DFT results

We ran PBEsol on HSE06 geometries on the (C_N + V_B) complex in h-BN (at the measured lattice, charge -1, spin 1/2, about C1 symmetry, nucleus: B with 3 N at 1.46 to 1.59 Å, 3.06 Å from the atom with the most spin) (remark: a lower, rearranged state exists) and found that its isotropic hyperfine parameter a for ¹¹B is -1.54 MHz, its ¹¹B anisotropic hyperfine constant b (A∥ = a + 2b) is -0.95 MHz, its e²qQ/h for ¹¹B is 2.90 MHz and its local spin population from Voronoi analysis is 0.021 electrons.